Simulation summary

When Ni₃La₃Ge₂(010) surface (Cmcm) (10.3 Å thick) is calculated with DFT-r2SCAN, the calculated energy gap is 0.0 eV.
We ran DFT-HSE06 on VZr₃HfN₅(110) surface (I4mm) (9.0 Å thick) (remark: not the ground state) and found that its calculated energy gap is 0.0 eV.
As measured, bulk Fe3Si (Fm-3m) has a band gap of 0 eV (metallic, no gap). We ran DFT-HSE06 on the (0001) surface of Fe3Si (P63/mmc) (6.1 Å film) and found that its calculated energy gap is 0.0 eV.
When AlGa₂InP₂N₂ (P2) is calculated with WC, the calculated energy gap is 0.0 eV.
When GaMnGe(001) surface (I4/mmm) (23.0 Å thick) is calculated with DFT-HSE06, the calculated energy gap is 0.0 eV.
We ran LDA+SOC on a (001) thin film of InSe (indium(II) selenide) (thickness: approx. 9 Å) and found that its calculated energy gap is 0.0 eV.
We ran vdW-DF-C09 on Rb₄OBr₂ (I4/mmm) and found that its calculated energy gap is 0.5 eV.
When Al8SiCN4S2 (Amm2) is calculated with HSE12s, the calculated energy gap is 0.0 eV.
We ran DFT-HSE06 on MoW₅ (C2/m) and found that its calculated energy gap is 0.0 eV.
We ran DFT-HSE06 on Ag₂LaSi₂(100) surface (I4/mmm) (6.4 Å thick) and found that its calculated energy gap is 0.0 eV.
When cryolite-type sodium hexafluoroscandate is calculated with DFT-HSE06, the calculated energy gap is 9.1 eV.
When a (010) thin film of SnAg₄Au (roughly 9 angstroms thick, using the ordered phase's crystallographic axes) is calculated with PBEsol+D3, the calculated energy gap is 0.0 eV.
When a (100) thin film of Al₂Ta₂Hf (≈11-Å-thick layer with the outermost Al substituted by Mg, indices in the ordered crystal's lattice basis) is calculated with DFT-HSE06, the calculated energy gap is 0.0 eV.
When In₄AuIrSr₂ (Amm2) is calculated with DFT-HSE06, the calculated energy gap is 0.0 eV.
We ran HISS on a (010) thin film of CuAl (≈8-Å-thick layer with the outermost Al substituted by Ti, indices in the ordered crystal's lattice basis) and found that its calculated energy gap is 0.0 eV.
When CuRb₂Cs₃Sb₂(112̄0) surface (R3̄m) (12.5 Å thick) is calculated with DFT-HSE06, the calculated energy gap is 0.8 eV.